| formula | space group | method | remark | result |
|---|---|---|---|---|
| ordered Hf₀.₅Ti₀.₅Pd₂Al | P6̄m2 | hybrid DFT (HSE06) | doubtful: it includes the strain energy of another functional's geometry | formation energy per atom -0.9 eV per atom |
| ZrAl2Si | I4/mmm | SevenNet-l3i5 (machine-learned potential) | - | c44 25.22 GPa; Poisson's ratio (Voigt–Reuss–Hill average) 0.383; polycrystalline longitudinal sound velocity 5.799 km/s; speed of sound (shear waves, polycrystal) 2.523 km/s; Debye temperature from elastic wave velocities 329.9 K |
| Ti₂PdAl₃ | R3̄m | hybrid DFT (HSE06) | - | cell volume per atom 16 Å³ per atom |
| HfNbC2 | R3m | hybrid DFT (HSE06) | - | lowest zone-center optical phonon frequency (negative if imaginary) 138.6 1/cm |